Calculated properties

At the GFN1-xTB (tight binding) level, ordered Sn0.125Si0.875C (space group #6) shows a computed E_g of 2.16 eV. According to PBE, a two-dimensional structure of ReWNbS6 (+1% uniaxial strain in its plane, at right angles to a shortest lattice vector, other dimensions held) has a computed E_g of 1.24 eV. At the GW (G0W0@LDA) level, CaMg2PBi (space group #156) shows a computed E_g of 1.05 eV. At the PBE level, W6Ta (space group #12) (-3.6% biaxial strain in the (001) plane) shows a computed E_g of 0.00 eV. According to PBEsol, HgBe3S4 (space group Pm) (at 4.5 GPa) has a computed E_g of 1.67 eV. According to vdW-DF-cx, CsGeFI2 (space group #6) has a computed E_g of 0.94 eV. At the rev-vdW-DF2 level, AgAuB2C2 (space group P-3m1) shows a computed E_g of 0.00 eV. At the PBE level, chalcopyrite GaCuSe2 (+0.5% biaxial strain in the (001) plane) shows a computed E_g of 0.00 eV. Experimentally, unstrained GaCuSe2 (chalcopyrite, I-42d) has a band gap of 1.73 eV (low temperature). According to HSE06@PBE, SbBr3 (space group #12) (-1.6% uniaxial strain along [100]) has a computed E_g of 2.85 eV. According to PBE0@PBE, Mg3Cd2Zn3S8 (space group Cmm2) (on the lattice of Mg3Cd2Zn3Se8) has a computed E_g of 3.36 eV. According to GW (G0W0@PBE), BaTe2 (space group #140) (+2% biaxial strain in the (001) plane, other dimensions held) has a computed E_g of 1.10 eV. At the PBEsol level, L12 Au3Pt (-0.5% uniaxial strain along [111]) shows a computed E_g of 0.00 eV.